Task: estimate the r2SCAN+rVV10 result for In$_{3}$AgSe$_{5}$ (C222, no. 21).
Answer: ΔH$_{f}$ -0.59 eV per atom

Q: What does r2SCAN, from the optical spectrum give for Nb13Pt3 (Fm-3) (wavelength: 633, thickness: 10)?
A: The ħω_p (Drude) is 2.55 eV.